Computed values

Task: estimate the r²SCAN result for LaZnGa4 (space group Cmcm).
Answer: energy of formation -0.39 eV per atom

Task: estimate the r²SCAN result for YAl5 (space group P6_322).
Answer: energy of formation -0.27 eV per atom

Task: estimate the r²SCAN+rVV10 result for C16H8Br2N2 (space group Cc).
Answer: energy of formation 0.14 eV per atom

Q: What does r²SCAN give for Ni5Pd2Pt5 (space group C2/m)?
A: The energy of formation is -0.06 eV per atom.

Q: What does r²SCAN+rVV10 give for CsSrDyCl6 (space group P312)?
A: The energy of formation is -2.69 eV per atom.

Q: What does r²SCAN give for Fe6CoAl (space group P4/mmm)?
A: The energy of formation is -0.14 eV per atom.

Q: What does r²SCAN+rVV10 give for Cs2HfCl8 (space group C2/m)?
A: The energy of formation is -1.96 eV per atom.

Task: estimate the r²SCAN+rVV10 result for W2MoTe4Se2 (space group P-6m2).
Answer: energy of formation -0.27 eV per atom